DFT results

| compound | case | functional | remark | result |
|---|---|---|---|---|
| rearranged form of amorphous SiO2 with F | one impact of a neutral 35 eV Ar atom, incident along the normal, aimed at a point 0.1 Å from the highest atom, which is F, on a line that passes 0.10 Å from F 0.8 Å above the top and 1.02 Å from Si 0.4 Å below the top, slab at 0 K, at the moment of the greatest force on the projectile | r2SCAN molecular dynamics | the total energy wasn't well conserved; one trajectory, not a mean; a learned potential made the glass | kinetic energy of the projectile 13.84 eV |
| clean Si(100)-p(2×2) asymmetric-dimer surface after addition of 13.5 F/nm² | one impact of a neutral 15 eV Ar atom, along the surface normal, aiming point 0.1 Å from the uppermost Si atom, trajectory missing F 0.8 Å above the top by 1.30 Å and F 0.6 Å above the top by 1.50 Å, 0 K slab, depth d > 0 below the host's highest atom, d < 0 above it | r2SCAN molecular dynamics | the total energy wasn't well conserved; one trajectory, not a mean | kinetic energy of the projectile (at 75.4 fs) 1.72 eV; kinetic energy of the projectile (at 96.4 fs) 1.85 eV; kinetic energy of the projectile (at 117.4 fs) 1.86 eV |